{"formula": "C on As's site in free-standing monolayer arsenene (buckled honeycomb)", "xc": "r²SCAN+rVV10+SOC", "remark": "such values missed their lab check", "donor level (+/0) above Ev [eV]": -0.17, "donor ionization energy (+/0) [eV]": 1.97, "(+1/0) transition level referenced to vacuum [eV]": -5.72, "acceptor ionization energy (0/-) [eV]": 1.61, "acceptor level (0/-) below Ec [eV]": 0.19, "(0/-1) transition level referenced to vacuum [eV]": -3.93}
{"formula": "m-HfO₂", "case": "N dopant on an O site (NO), substitutional on Wyckoff letter e (multiplicity 4), CN(Hf) = 3, CN(O) = 1, overall mean neighbour distance 2.19 Å", "xc": "r²SCAN with HSE06 band edges", "remark": "a charge may not be stable; an unsure finite-size correction; the carriers may be the host's own; the host's gap may be too narrow; this method missed its lab check", "transition level (5+/4+) above Ev [eV]": 0.18, "transition level (5+/4+) below Ec [eV]": 5.50}
{"formula": "hexagonal GaN", "case": "W interstitial (Wᵢ), energetically preferred configuration in each charge state", "xc": "DD-r²SCAN", "remark": "not checked against measurements", "transition level (4+/3+) above Ev [eV]": 1.13, "pressure coefficient of ε(+4/+3) − EV [meV/GPa]": -9, "linear pressure coefficient of E_CBM − ε(+4/+3) [meV/GPa]": 46}
{"formula": "B1 MgO", "case": "Sn dopant on a Mg site (SnMg), energetically preferred configuration in each charge state", "xc": "DD-r²SCAN", "remark": "not checked against measurements", "transition level (2+/0) above Ev [eV]": 5.98, "pressure coefficient of ε(+2/0) − EV [meV/GPa]": 29, "linear pressure coefficient of E_CBM − ε(+2/0) [meV/GPa]": 36}
{"formula": "Se_W in free-standing monolayer 2H-WSe₂ under 4% biaxial tensile strain", "xc": "HSE06 hybrid DFT", "remark": "such values missed their lab check", "donor level (+/0) above Ev [eV]": 0.10, "donor ionization energy (+/0) [eV]": 1.38, "(+1/0) transition level referenced to vacuum [eV]": -5.49, "acceptor ionization energy (0/-) [eV]": 1.31, "acceptor level (0/-) below Ec [eV]": 0.18, "(0/-1) transition level referenced to vacuum [eV]": -4.28}
{"formula": "MgAl2O4 spinel", "sg": "Fd-3m", "case": "Hf on Mg's site", "xc": "G₀W₀@r²SCAN + r²SCAN relaxation energies", "remark": "spin-orbit coupling matters here, and is left out; less sure for a partly filled d or f shell; the host's gap may be too narrow; not converged with the cell's size; not checked against measurements", "double donor level (2+/+) above Ev [eV]": 6.76}
{"formula": "rutile TiO2", "sg": "P42/mnm", "case": "F on O's site", "xc": "r²SCAN with HSE06 band edges + a polaron self-interaction correction", "remark": "the host's gap is unsure; this method missed its lab check", "donor level (+/0) above Ev [eV]": 3.26, "donor ionization energy (+/0) [eV]": 0.12}
{"formula": "monoclinic ZrO2", "sg": "P21/c", "case": "interstitial P", "xc": "G₀W₀@r²SCAN + r²SCAN relaxation energies", "remark": "a lower state may be missing; an unsure finite-size correction; the host's gap may be too narrow; not converged with the cell's size; not checked against measurements", "transition level (5+/3+) above Ev [eV]": 2.43}
{"formula": "CuAu-ordered AlGaAs₂", "case": "Au interstitial (Auᵢ), ordered phase of the alloy", "xc": "r²SCAN with HSE06 band edges", "remark": "a lower state may be missing; spin-orbit coupling matters here, and is left out; less sure for a partly filled d or f shell", "transition level (+/-) above Ev [eV]": 1.28, "transition level (+/-) below Ec [eV]": 0.57}
{"formula": "beta-Ga₂O₃", "sg": "C2/m", "case": "complex formed by the Ga vacancy and a H interstitial (V_Ga–Hᵢ), energetically preferred configuration in each charge state", "xc": "r2SCAN meta-GGA", "remark": "not checked against measurements", "double acceptor level (-/2-) above Ev [eV]": 1.29, "pressure coefficient of ε(-1/-2) − EV [meV/GPa]": 18, "linear pressure coefficient of E_CBM − ε(-1/-2) [meV/GPa]": 27}
{"formula": "3C-SiC", "sg": "F-43m", "case": "Pd on C's site", "xc": "G₀W₀@r²SCAN + r²SCAN relaxation energies", "remark": "less sure for a partly filled d or f shell; not converged with the cell's size; not checked against measurements", "double donor level (2+/+) above Ev [eV]": 1.75, "donor level (+/0) above Ev [eV]": 2.12}
{"formula": "wurtzite ZnO", "sg": "P6₃mc", "case": "Au interstitial (Auᵢ)", "xc": "DD-RSH-CAM + a hydrogenic model with r²SCAN's band mass", "remark": "a lower state may be missing; spin-orbit coupling matters here, and is left out; less sure for a partly filled d or f shell; the host's gap may be too wide; this method missed its lab check", "donor level (+/0) above Ev [eV]": 3.91, "donor ionization energy (+/0) [eV]": 0.03}
{"formula": "NH₂ substituting for Se in freestanding monolayer 2H-MoSe₂", "xc": "HSE06 hybrid DFT", "remark": "a charge is only barely stable; such values missed their lab check", "acceptor ionization energy (0/-) [eV]": 1.96, "acceptor level (0/-) below Ec [eV]": 0.02, "(0/-1) transition level referenced to vacuum [eV]": -3.77}
{"formula": "Au on S's site in free-standing monolayer 1T-SnS2", "xc": "HSE06 hybrid DFT", "remark": "such values missed their lab check", "donor level (+/0) above Ev [eV]": 1.99, "donor ionization energy (+/0) [eV]": 0.54, "(+1/0) transition level referenced to vacuum [eV]": -5.45}
{"formula": "zinc-blende GaP", "sg": "F-43m", "case": "As on Ga's site", "xc": "HSE06 hybrid DFT", "remark": "a charge may not be stable", "acceptor ionization energy (0/-) [eV]": 2.16, "acceptor level (0/-) below Ec [eV]": 0.10}
{"formula": "O interstitial in 2:3:1 (In:Ga:Zn) amorphous In-Ga-Zn oxide", "case": "at the position where it settles into a peroxide moiety at charge 0, one O bridging Ga atoms at 1.93 and 1.96 Å, the other bridging Ga atoms at 2.00 and 2.07 Å", "xc": "HSE06 hybrid DFT", "remark": "a learned potential made the glass; not checked against measurements, and a related check on crystals missed; one site in one model; includes a lasting rearrangement of the glass", "transition level (0/2-) above Ev [eV]": 1.82}